PCl3 adsorbed on a-SiO₂ (4.1 OH/nm²) (A = 1.45 nm², P = 10 Pa) was studied in transition-state theory on ωB97M-V//r2SCAN+rVV10 (remark: not checked against measurements; one patch of a glass that a learned potential made; the slab has a lower form), where its log10(equilibrium coverage) of the molecularly adsorbed species at 250 °C, as a fraction of sites and with reactions neglected equals -6.2.